Computed values

We ran HSE06 hybrid DFT on Ca2YSbO6 [R-3] and found that its theoretical band gap is 5.80 eV. When TaRhGe [Pnma] is calculated with r2SCAN meta-GGA, the theoretical band gap is 0.00 eV. When La3Ge2Cl [Immm] is calculated with r2SCAN meta-GGA, the electrons per atom (filled shells, La 5d) is 1.9, the band centre from the Fermi level (filled shells, La 5d) is -1.85 eV, the electrons per atom (filled shells, La 4f) is 0.1, the band centre from the Fermi level (filled shells, La 4f) is -1.21 eV, the electrons per atom (filled shells, Ge 4s) is 1.4 and the band centre from the Fermi level (filled shells, Ge 4s) is -7.31 eV. When CrV2Cl6 [P-1] is calculated with r2SCAN+U+rVV10, the electron mass (at 30° from [11−1]) is 8.1 m_e and the electron mass (at 26° from [1−11]) is 21 m_e.